Computed values

When Ni on the Cd site in zinc-blende CdTe (No. 216) (net spin 2 μB at charge 0 and 1 μB at charge -1) is calculated with DFT (r2SCAN) (remark: such energies were too low in their lab check), the vertical photoionisation energy for electron release from charge state -1 is 0.33 eV, the vertical emission energy for recombination of a valence band hole with the defect in charge state -1 is 0.84 eV and the E_abs for hole photoemission to the valence band from q = 0 (vertical) is 1.15 eV.
We ran r²SCAN+rVV10 on Ge(100)-(2×1), with one H on each dimer atom, after replacing 4.7 H per nm² by Cl (1.28 nm² cell) (remark: this method missed its lab check on level shifts) and found that its valence band maximum of the slab's upper half relative to vacuum is -6.19 eV and its E_CBM − E_vac for the slab's top half is -4.81 eV.